Simulation summary

scalar-relativistic ωB97M-V run on homonuclear pair of neutral selenium atoms in isolation, most stable electronic state found, E = 0 for the dissociated atoms (remark: not checked against measurements) finished: interaction energy (0.25 Å apart) = 11680.0 eV, interaction energy (0.3 Å apart) = 7526.8 eV, interaction energy (0.35 Å apart) = 5027.5 eV, interaction energy (0.4 Å apart) = 3517.3 eV, interaction energy (0.45 Å apart) = 2509.4 eV, interaction energy (0.5 Å apart) = 1832.2 eV
r²SCAN-D4//ωB97X-D3(BJ) run on the gas-phase dissociative ionization e⁻ + RhCl → Rh + Cl⁺ + 2 e⁻ (remark: not checked against measurements; a ground state's spin is unsure; an atom's spin-orbit lowering may be too small) finished: thermochemical threshold energy at 0 K = 16.60 eV
r²SCAN+rVV10//rev-vdW-DF2 run on reaction Pt(CH3)2(cod)* → Pt(CH3)2* + cod* on Si-terminated PtSi(011) (axes b < a < c), cod: 1,5-cyclooctadiene (remark: the same calculation in rev-vdW-DF2 missed its lab check; it probably has a faster way to split; DFT didn't follow the whole path; the saddle is mainly another motion than the bond's breaking) finished: activation barrier from the adsorbed reactant = 1.13 eV, energy of the transition state relative to the gas-phase reactant = -1.37 eV
r²SCAN ΔSCF run on β-silicon nitride [P63/m], As_Si, charge -1, atom: N with 2 Si at 1.72 Å and 1 As at 1.90 Å, 1.8 Å from the defect (remark: such values missed their lab check) finished: core-level N 1s binding-energy shift (relative to the same site in the perfect crystal) = -0.80 eV, core-level N 1s binding-energy shift (relative to the mean over N's sites in the perfect crystal) = -0.70 eV, initial-state part of the N 1s shift (relative to the same site in the perfect crystal) = -0.38 eV, final-state (screening) part of the N 1s shift (relative to the same site in the perfect crystal) = -0.42 eV
HSE06 on r²SCAN geometries run on amorphous oxide with a metal composition of In:Ga:Zn = 1:3:6, Zn atom (bonded to 4 O; 2.40 Å from the defect) at interstitial H (charge -1; as a hydroxyl; nearest metals Ga at 2.3 Å, Zn at 2.4 Å, Zn at 2.7 Å, Zn at 2.8 Å and In at 3.0 Å) (remark: such values missed their lab check; a learned potential made the glass; metals trap two of the electrons, and in HSE06 such forms are almost never as stable as charge +1) finished: quadrupole coupling C_Q of ⁶⁷Zn = -30.8 MHz
r²SCAN + Boltzmann transport with a constant mean free path run on SrHgSn [P63mc], relaxed using the r2SCAN functional (remark: this method missed its lab check; its Fermi surface is small, so slight doping could change this greatly) finished: apparent carrier density from the size of the mean Hall coefficient at 295 K = 0.0799 ×10²² cm⁻³, Hall mobility at 295 K per nm of mean free path = 5.06 cm²/(V s)
r²SCAN+rVV10 run on Si(100)-(2×1), with one F on each dimer atom, surface F atom (bonded to Al of the adsorbate; 1.2 Å below the adsorbate-free surface's top heavy atom) beside reacted AlMe2(OiPr) (turned into C5H13AlFO (with F from the slab, on Si)), coverage 0.85 per nm² (remark: other products may be lower) finished: bond length F-Al (to the adsorbate) = 1.74 Å
HSE06 on r²SCAN geometries run on amorphous oxide with a metal composition of In:Ga:Zn = 1:1:4, In atom (bonded to 5 O; 3.83 Å from the defect) at an O vacancy (charge 0; the missing O was bonded to 1 In, 1 Ga and 1 Zn; nearest metals Ga at 1.4 Å, In at 1.8 Å, Zn at 2.5 Å, In at 3.5 Å and In at 3.5 Å) (remark: such values missed their lab check, which had only other elements; a learned potential made the glass) finished: quadrupole coupling C_Q of ¹¹⁵In = -139 MHz